First-principles data

1. marcasite FeTe₂, (010) slab, 15.6-Å-thick slab: DFT-r2SCAN (remark: doubtful: it includes the strain energy of another functional's geometry) γ_surf 0.96 J/m2
2. IrPd3 (P21/m), (010) surface, 5.8 Å film: DFT-PBEsol γ_surf 2.28 J/m2
3. AlIn₂Sb₃ (I4̄m2, tetragonal), (100) slab, 9.1-Å-thick slab: rev-vdW-DF2 (remark: doubtful: it includes the strain energy of another functional's geometry) γ_surf 0.52 J/m2
4. theta-Al₂O₃, (001) slab, 5.5-Å-thick slab: DFT-PBE (remark: doubtful: it includes the strain energy of another functional's geometry) γ_surf 1.00 J/m2; vs lab value: Al2O3 (phase not stated): mean surface energy 0.905 J/m² (face)
5. ordered Sn₀.₂₅Ge₀.₇₅Se₀.₅Te₀.₅ (Cm, monoclinic), (010) slab, 10.3-Å-thick slab: PET-OMat-S (machine-learned potential) γ_surf 0.29 J/m2
6. YAlN2 (R3m), (11-20) surface, 6.8 Å film: DFT-PBE γ_surf 0.81 J/m2
7. sphalerite (ZnS), (110) slab, 11.4-Å-thick slab: PET-OMat-S (machine-learned potential) γ_surf 0.42 J/m2
8. ordered Zr₀.₅Ti₀.₅O₂ (Pmma, orthorhombic), (100) slab, 3.9-Å-thick slab: DFT-PBE γ_surf 0.64 J/m2
9. LiMgAs (F-43m), (110) surface, 8.8 Å film: PET-OMat-S (machine-learned potential) γ_surf 0.63 J/m2
10. FeCoB2 (Pmn21), (100) surface, 4.5 Å film: DFT-PBE γ_surf 3.00 J/m2
11. Al₂Co (P3̄m1, trigonal), (112̄0) slab, 6.9-Å-thick slab: BLYP γ_surf 1.04 J/m2
12. CoIrRu₂ (I4/mmm, tetragonal), (100) slab, 7.4-Å-thick slab: DFT-PBEsol (remark: doubtful: it includes the strain energy of another functional's geometry) γ_surf 3.28 J/m2
13. corundum-type In₂O₃ (R3̄c, rhombohedral), (0001) slab, 9.6-Å-thick slab: PBEsol+D3(BJ) γ_surf 1.59 J/m2
14. rock-salt ZrN (Fm3̄m, cubic), (110) slab, 11.3-Å-thick slab: DFT (LDA) (remark: doubtful: it includes the strain energy of another functional's geometry) γ_surf 3.09 J/m2
15. cassiterite (SnO₂), (001) slab, 8.0-Å-thick slab: DFT-PBEsol γ_surf 2.06 J/m2
16. HfBaN₂ (R3m, rhombohedral), (112̄0) slab, 3.6-Å-thick slab: DFT-PBE (remark: doubtful: it includes the strain energy of another functional's geometry) γ_surf 0.43 J/m2
17. InSc₂YN₄ (I4̄m2, tetragonal), (100) slab, 4.6-Å-thick slab: DFT (LDA) (remark: doubtful: it includes the strain energy of another functional's geometry) γ_surf 1.23 J/m2
18. RuSeTe (Pmn2₁, orthorhombic), (100) slab, 3.9-Å-thick slab: optB86b-vdW (remark: doubtful: it includes the strain energy of another functional's geometry) γ_surf 1.09 J/m2
19. Ni₂Fe₃ (C2/m, monoclinic), (100) slab, 5.7-Å-thick slab: AM05 (remark: doubtful: it includes the strain energy of another functional's geometry) γ_surf 2.92 J/m2
20. AgTe₂Se (I4/mmm, tetragonal), (100) slab, 11.7-Å-thick slab: SevenNet-0 (machine-learned potential) γ_surf 0.13 J/m2
21. Al₃GaIn₂P₃As₃ (Cm, monoclinic), (010) slab, 18.2-Å-thick slab: DFT-PBEsol γ_surf 0.78 J/m2
22. rhombohedral Sb, (112̄0) slab, 13.1-Å-thick slab: PBE+D4 (remark: doubtful: it includes the strain energy of another functional's geometry) γ_surf 0.69 J/m2
23. C4Si (R-3m), (10-11) surface, 9.5 Å film: DFT (LDA) (remark: doubtful: it includes the strain energy of another functional's geometry) γ_surf 2.90 J/m2
24. Fe₃Mn (Cmmm, orthorhombic), (010) slab, 4.0-Å-thick slab: PET-OMat-S (machine-learned potential) γ_surf 2.49 J/m2